[HSE06 on r2SCAN+rVV10 geometries] polar orthorhombic (Pca21) ZrO2 with Gd on 6.25% of the cation sites, Ti on 3.12% of the cation sites and compensating vacancies on 1.56% of the O sites, stress-free, one quasi-random Zr29Gd2TiO63 cell, uniform polarization reversal with oxygen crossing the cation planes, through Pbcm (remark: 4f levels left out): calculated energy band gap (at the transition state) = 4.7 eV
[HSE06 on r2SCAN+rVV10 geometries] layered hexagonal GaN co-doped with 8.33 cat% Mg and 8.33 cat% Si, held flat, fully relaxed, single Ga40Mg4Si4N48 SQS (remark: this method missed its lab check): calculated energy band gap (counting any defect levels) = 2.8 eV
[HSE06 on r2SCAN+rVV10 geometries] Gd-doped wurtzite Al0.67Sc0.33N with Gd on 2.08% of cation sites, zero stress, single Al31Sc16GdN48 SQS, lowest-energy unconstrained switching path found, 48 f.u. reversed (remark: 4f levels left out): calculated energy band gap (at the transition state) = 3.9 eV
[DFT (LDA)] polar orthorhombic (Pca21) HfO2 with Y on 6.25% of the cation sites and compensating vacancies on 1.56% of the O sites, (111) film at +3% biaxial strain, one quasi-random Hf30Y2O63 cell (remark: not checked against measurements): calculated energy band gap (counting any defect levels) = 3.5 eV
[HSE06 on r2SCAN+rVV10 geometries] Ruddlesden-Popper-type Ca3Ti2O7, (001) film at +2% biaxial strain, space group Cmc21 (remark: not checked against measurements): calculated energy band gap = 4.2 eV
[HSE06 on r2SCAN+rVV10 geometries] perovskite-type BaTiO3, (110)-oriented film under +2% biaxial strain, space group Cm (remark: not checked against measurements): calculated energy band gap = 4.0 eV
[hybrid DFT (HSE06)] Zn/Hf co-substituted wurtzite GaN with cation-site fractions of 16.7% Zn and 16.7% Hf, fully relaxed, single Ga32Zn8Hf8N48 SQS (remark: this method missed its lab check): calculated energy band gap (counting any defect levels) = 2.5 eV
[HSE06 on r2SCAN+rVV10 geometries] substoichiometric polar Pca2_1 HfO2 with uncompensated oxygen vacancies occupying 1.56% of the O sublattice, no applied stress, Hf32O63 supercell, polarity inversion in 32 f.u. via the lowest-energy unconstrained route found: calculated energy band gap (at the transition state) = 2.7 eV
[DFT (LDA)] antipolar orthorhombic (Pbca) Hf0.5Zr0.5O2 with Al on 6.25% of the cation sites and compensating vacancies on 1.56% of the O sites, clamped to the polar phase's (001) plane at -1% biaxial strain, in its own lowest orientation, one quasi-random Hf15Zr15Al2O63 cell (remark: not checked against measurements): calculated energy band gap (counting any defect levels) = 3.8 eV
[HSE06 on r2SCAN+rVV10 geometries] Ti-alloyed polar Pca2₁ Hf0.5Zr0.5O2 with Ti on 6.25% of cation sites, (111) thin film, in-plane biaxial strain 0%, one Hf15Zr15Ti2O64 quasirandom supercell, homogeneous ferroelectric switching along the polar/spacer layer-exchange path (remark: another path to the same state is lower): calculated energy band gap (at the transition state) = 5.2 eV
[HSE06 on r2SCAN+rVV10 geometries] zb-Ga0.75Sc0.25N:Gd with Gd on 4.17% of cation sites, fully relaxed, single Ga34Sc12Gd2N48 SQS (remark: this method missed its lab check; 4f levels left out): calculated energy band gap (counting any defect levels) = 3.5 eV
[DFT (LDA)] vacancy-compensated Mn-doped Hf0.5Zr0.5O2 (monoclinic, P21/c) with 9.38% Mn on cation sites and 4.69% vacancies on O sites, fully relaxed, single Zr15Hf14Mn3O61 SQS (remark: not checked against measurements): calculated energy band gap (counting any defect levels) = 0.7 eV
[HSE06 on r2SCAN+rVV10 geometries] 180° domain wall on the (10-10) plane in wurtzite MgS, IDB* zigzag inversion domain boundary, +3% biaxial strain perpendicular to the c axis (remark: not checked against measurements; small changes of the gap are unreliable): calculated energy band gap (of a single domain, on the supercell's k-mesh) = 4.1 eV, calculated energy band gap (with the walls, on the supercell's k-mesh) = 4.1 eV, valence band maximum referenced to the monodomain VBM = 0.04 eV, conduction band minimum relative to that of a single domain = 0.00 eV
[HSE06 on r2SCAN+rVV10 geometries] Ti-alloyed polar Pca2₁ HfO2 with Ti on 18.8% of cation sites, zero stress, single Hf26Ti6O64 SQS, lowest-energy unconstrained switching path found, 32 f.u. reversed (remark: the saddle is unconfirmed): calculated energy band gap (at the transition state) = 4.9 eV
[HSE06 on r2SCAN+rVV10 geometries] t-phase (P42/nmc) ZrO2 with Gd and Ge dopants on 12.5% and 6.25% of the cation sites and compensating vacancies on 3.12% of the O sublattice, fully relaxed, single Zr26Gd4Ge2O62 SQS (remark: not checked against measurements; 4f levels left out): calculated energy band gap (counting any defect levels) = 5.4 eV
[HSE06 on r2SCAN+rVV10 geometries] Ca/Ti co-substituted wurtzite AlN with cation-site fractions of 8.33% Ca and 8.33% Ti, (0001) film, -3% biaxial strain, one Al40Ca4Ti4N48 SQS (remark: this method missed its lab check): calculated energy band gap (counting any defect levels) = 2.9 eV
[r2SCAN+rVV10] 180° DW on (100) in o-ZrO2 (Pca21), biaxially strained by -3% across the polar direction, tetragonal pattern kept, polar layers in register (remark: not checked against measurements): calculated energy band gap (of a single domain, on the supercell's k-mesh) = 4.3 eV, calculated energy band gap (with the walls, on the supercell's k-mesh) = 4.3 eV, valence band maximum referenced to the monodomain VBM = 0.03 eV, conduction band minimum relative to that of a single domain = 0.02 eV
[DFT (LDA)] vacancy-compensated Ga-doped ZrO2 (monoclinic, P21/c) with 12.5% Ga on cation sites and 3.12% vacancies on O sites, epitaxially strained to the (001) plane of the polar phase at +2% biaxial strain, in its own lowest-energy orientation, single Zr28Ga4O62 SQS (remark: not checked against measurements): calculated energy band gap (counting any defect levels) = 3.5 eV
[HSE06 on r2SCAN+rVV10 geometries] polar orthorhombic (Pca21) Hf0.5Zr0.5O2 with La on 12.5% of the cation sites and F on 6.25% of the anion sites, stress-free, one quasi-random Hf14Zr14La4O60F4 cell, lowest unconstrained path found for polarization reversal in 32 formula units: calculated energy band gap (at the transition state) = 5.7 eV
[DFT-PBEsol] gadolinium and niobium co-doped Hf0.5Zr0.5O2, monoclinic P21/c polymorph, 12.5% and 12.5% of cation sites respectively, fully relaxed, single Hf12Zr12Gd4Nb4O64 SQS (remark: not checked against measurements; 4f levels left out): calculated energy band gap (counting any defect levels) = 2.9 eV
[HSE06 on r2SCAN+rVV10 geometries] rock-salt MgO, (111) film at -2% biaxial strain, space group R-3m (remark: not checked against measurements): calculated energy band gap = 7.0 eV
[HSE06 on r2SCAN+rVV10 geometries] B-doped wurtzite Al0.67Sc0.33N with B on 16.7% of cation sites, (0001) film, 0% biaxial strain, one Al24Sc16B8N48 SQS (remark: this method missed its lab check): calculated energy band gap (counting any defect levels) = 3.4 eV
[HSE06 on r2SCAN+rVV10 geometries] substoichiometric polar Pca2_1 Hf0.75Zr0.25O2 with uncompensated oxygen vacancies occupying 3.12% of the O sublattice, fully relaxed, one Hf24Zr8O62 SQS, uniform shift-across (SA) switching path through Pbcm, O passing through the cation planes: calculated energy band gap (at the transition state) = 2.8 eV
[DFT-PBEsol] single layer of SnS-type SnSe, ε_xx = ε_yy = +1%, geometry optimized from a polar structure (remark: not checked against measurements): calculated energy band gap = 0.7 eV